[DFT-r2SCAN] tetragonal Ba2CaMg3 (P4/mmm), Sr substitutional on Ca, 1 out of 4: D(E) averaged from about 0.4 eV below to about 0.4 eV above E_F = 0.906 states/eV per atom
[DFT-r2SCAN] orthorhombic Fe3InSnPb (Amm2): D(E) averaged from about 0.4 eV below to about 0.4 eV above E_F = 0.541 states/eV per atom, spin polarisation of the electronic states near the Fermi level = -27.01 %, Hill-averaged shear modulus G_H = 45.61 GPa, Hill Young's modulus E_H = 113.6 GPa, maximum atom-resolved spin moment = 2.649 Bohr magnetons, energy relative to the composition-weighted average of Fe3InSn2 and Fe3InPb2 in their P6/mmm forms = 9.245 meV/atom
[DFT-PBEsol] Cr2HfZrN4 (R3m), C substituting for N (site 4 of 8), 12.5% C: D(E) averaged from about 0.4 eV below to about 0.4 eV above E_F = 0.403 states/eV per atom, spin polarisation of the electronic states near the Fermi level = 10.23 %, net spin magnetization integrated over the cell = 7.828 Bohr magnetons, maximum atom-resolved spin moment = 1.973 Bohr magnetons
[DFT-r2SCAN] monoclinic Ga4N3As (Pm), neutral vacancy on the N sublattice (site 4 of 6), 32 atoms per supercell: D(E) averaged from about 0.4 eV below to about 0.4 eV above E_F = 0.108 states/eV per atom
[r2SCAN+D3(BJ)-ATM] Ti3GaC (Cmmm), neutral Ga interstitial, 30-atom cell (remark: doubtful: the average over energy may be far from the value at the Fermi level itself, and can even change the other way): D(E) averaged from about 0.4 eV below to about 0.4 eV above E_F = 0.599 states/eV per atom
[DFT-PBEsol] tetragonal GdRu4Sn6 (I-42m), Sb substitutional on Sn (site 1 of 2), dopant: Sb, 8.33%: D(E) averaged from about 0.4 eV below to about 0.4 eV above E_F = 0.504 states/eV per atom, spin polarisation of the electronic states near the Fermi level = -3.71 %, net spin magnetization integrated over the cell = 14.04 Bohr magnetons, maximum atom-resolved spin moment = 6.983 Bohr magnetons
[GFN1-xTB (tight binding)] monoclinic NbMo3S2Se6 (Cm), neutral S-on-Se antisite defect (site 2 of 6), 24 atoms per supercell (remark: doubtful: it relaxed to a cell whose proportions differ from the given one's by over 8%): D(E) averaged from about 0.4 eV below to about 0.4 eV above E_F = 0.382 states/eV per atom
[DFT-r2SCAN] tetragonal La3RuTe2 (I4/mmm): D(E) averaged from about 0.4 eV below to about 0.4 eV above E_F = 0.435 states/eV per atom